LDA run on tetragonal K2Cs2OCl2 [#139] finished: calculated smallest direct gap = 1.153 eV